First-principles data

DFT-HSE06 gives the Hf-Ca pair (Hf_Al–Ca_Al) in wurtzite AlN (charge +1, spin 1/2, about C1 symmetry, nucleus: N with 3 Al at 1.90 to 1.94 Å and 1 Ca at 2.19 Å, with the most spin) a ¹⁴N principal hyperfine coupling constant (smallest in magnitude) of -11.1 MHz, a ¹⁴N principal hyperfine coupling constant (middle by magnitude) of -11.2 MHz, a principal ¹⁴N hyperfine coupling constant of largest magnitude of 96.1 MHz and a core contribution to A_iso(¹⁴N) of -35.6 MHz.